DFT results

Q: What does r²SCAN+rVV10 give for the etch step CHF3(g) → CHF2 (on 1 La and 1 O) + F (on 3 La), with the surface's La-O formed (CHF3 breaking its C-F bond) on bare hexagonal La₂O₃(0001) (lateral cell size: 1.20 nm²) (remark: charges from the smooth valence density)?
A: The partial charge (Bader) on the reacting lanthanum at the transition state is 2.11 e, the partial charge (Bader) on the reacting oxygen at the transition state is -1.22 e, the partial charge (Bader) on the reacting carbon at the transition state is 1.52 e and the partial charge (Bader) on the reacting fluorine at the transition state is -0.68 e.